{"formula": "(100)-oriented Zr2AgAl2 surface", "sg": "#127", "case": "9.9 Å thick film", "xc": "EAM (force field)", "surface energy σ [J m⁻²]": 1.18}
{"formula": "(11-20)-oriented CoPtNi3 surface", "sg": "#160", "case": "5.1 Å thick film", "xc": "HSEsol", "magnetic moment [μB per atom]": 1.08}
{"formula": "Li2CaI4", "sg": "#12", "xc": "r2SCAN", "formation enthalpy [eV atom⁻¹]": -1.71}
{"formula": "(11-20)-oriented LaY4Al2 surface", "sg": "#166", "case": "8.0 Å thick film", "xc": "r2SCAN", "average DOS within approximately ±0.2 eV of the Fermi level [states/eV per atom]": 1.242}
{"formula": "CoNiCu3", "case": "slab cut parallel to the (11-20) plane, with a thickness of about 7 Å", "xc": "BLYP", "average DOS within approximately ±0.2 eV of the Fermi level [states/eV per atom]": 0.819, "spin polarization near the Fermi level [%]": -54.43, "largest on-site spin moment [μ_B]": 1.770}
{"formula": "AgZnVO4", "sg": "#82", "xc": "PBEsol", "remark": "without LO-TO splitting", "top zone-centre optical mode [cm⁻¹]": 827}
{"formula": "(001)-oriented NaSnF2Cl surface", "sg": "#11", "case": "7.7 Å thick film", "xc": "PBEsol", "average distance from each atom to its closest neighbor [Å]": 2.288, "z_max − z_min of the slab's atomic positions [Å]": 6.018, "min. internuclear distance [Å]": 2.067}
{"formula": "KSnBr3", "sg": "Cmcm", "xc": "PET-OMAD-S (machine-learned potential)", "remark": "without LO-TO splitting", "top zone-centre optical mode [cm⁻¹]": 143}